Calculated properties

Mg4ZnHg3F8 [R-3m]
functional: PET-MAD-S 1.6 (machine-learned potential)
remark: doubtful: the cell and its end members may not have kept one structure
mixing enthalpy with respect to R-3m MgHgF2 and R-3m MgZnF2: 2.519 meV atom⁻¹

Hf2S [P-3m1], substitutional Mo impurity at the Hf site (Mo_Hf), 1 in 18
functional: r2SCAN+SOC
remark: doubtful: it includes the strain energy of another functional's geometry
ΔE_sub: 2.32 eV

Ca4Ag3Ge [R-3m], neutral vacant Ca site (Va_Ca) (8-fold site), 32-atom cell, from the pure elements
functional: MACE-MPA-0 (machine-learned potential)
defect formation enthalpy ΔHf: 1.55 eV

Mg2V2O7 (110) [C2/m], 10.1 Å film
functional: HSE06 hybrid DFT
CBM depth below vacuum: 4.02 eV

AgNCO [P21/m]
functional: GW (G0W0 from r2SCAN)
theoretical maximum gap around the Fermi energy: 3.740 eV
theoretical E_gap (HOMO-LUMO): 3.740 eV

TaW5Mo2 [Pbam], neutral W-on-Ta antisite defect (W_Ta), 32-atom cell
functional: r2SCAN meta-GGA
DOS within ~0.4 eV of EF: 0.430 states/eV per atom

A15 V3Pt
functional: r2SCAN meta-GGA
DOS within ~0.4 eV of EF: 1.151 states/eV per atom

NbV2W3Mo6 (010) [Cmmm], 4.7 Å film
functional: HSE06 hybrid DFT
theoretical band gap: 0.00 eV

ThCrS3 (100) [Pnma], 7.1 Å film
functional: r2SCAN meta-GGA
remark: not the ground state
CBM depth below vacuum: 3.77 eV

TaSn4S7Se3 [P3m1]
functional: mBEEF
DOS within ~0.4 eV of EF: 0.165 states/eV per atom

Mg3Cd3STe5 [P3m1], neutral Cd vacancy (next to 3 S and 1 Te), 48-atom cell
functional: HSE06 hybrid DFT
remark: doubtful: the moment doesn't fit the electron count, so bands are partly filled on this k-mesh
theoretical maximum gap around the Fermi energy: 1.693 eV
theoretical E_gap (HOMO-LUMO): 0.000 eV
total spin magnetic moment of the cell: 1 μB
largest on-site spin moment: 0.543 μB

Na2NbVS4 [P-6m2], neutral vacant S site (Va_S) (3-fold site), 32-atom cell
functional: GGA-PBEsol
remark: doubtful: a label or description may not fit the structure that was computed
theoretical E_gap (HOMO-LUMO): 0.000 eV

In2PSb [Cm]
functional: HSE06 hybrid DFT
formation energy: -0.24 eV per atom

Au2Bi3 [P63/mmc], (0001) surface, 20.0 Å film
functional: r2SCAN+SOC
vacuum work function: 4.14 eV

LiYbO2, (001) film, about 7 Å thick, with Fe for the outermost Yb
functional: rMS-RPBEl
remark: 4f moments left out
total magnetic moment per atom: 0.83 Bohr magnetons per atom

ScInGaN3 [C2]
functional: TPSS
theoretical maximum gap around the Fermi energy: 1.949 eV
theoretical E_gap (HOMO-LUMO): 1.949 eV

NbMo2ReS8 [Pmm2], neutral Mo vacancy (site 1 of 2), 24-atom cell
functional: EV93
DOS within ~0.4 eV of EF: 0.602 states/eV per atom

Ir2NiO6 [P42/mnm], (001) surface, 18.5 Å film
functional: GGA-PBEsol
remark: doubtful
total magnetic moment per atom: 0.23 Bohr magnetons per atom

Cd7ZnSe8 [Cm], substitutional Br impurity at the Se site (Br_Se) (site 1 of 8), 1 in 16
functional: HSE06 hybrid DFT
theoretical maximum gap around the Fermi energy: 1.373 eV
theoretical E_gap (HOMO-LUMO): 0.000 eV

Ru2NiCu [P4/mmm], neutral vacant Cu site (Va_Cu), 36-atom cell
functional: HSE12s
DOS within ~0.4 eV of EF: 0.763 states/eV per atom

Hf2Zr2SnSe10 [P-3m1], neutral vacant Se site (Va_Se) (site 3 of 5), 45-atom cell, from the pure elements
functional: r2SCAN-L
remark: doubtful: it includes the strain energy of another functional's geometry
defect formation enthalpy ΔHf: 3.28 eV

Y3Cu (110) [P4/mmm], 12.2 Å film
functional: r2SCAN+SOC
DOS within ~0.2 eV of EF: 1.527 states/eV per atom

wurtzite-derived BeSiN2, substitutional Nb impurity at the Si site (Nb_Si), 1 in 8
functional: optB88-vdW
remark: doubtful: it includes the strain energy of another functional's geometry
ΔE_sub: 3.73 eV

Mg4PdBi, (001) film, about 10 Å thick (on the ordered crystal's own axes), with Zn for the outermost Mg
functional: HISS+SOC
theoretical band gap: 0.00 eV